- uncovered (110) face of tungsten, surface W atom (bonded to 10 W, and to Si of the adsorbate; 0.1 Å above the adsorbate-free surface's top heavy atom) beside the adsorbed product of the step SiH3(NiPr2) → SiH3* + NiPr2*, coverage 0.88 per nm²: r2SCAN on r2SCAN+rVV10 geometries (remark: the product may have lower forms) ground-state Bader charge of W 0.07 e, Bader charge of W with the core hole (hole charge included) -0.56 e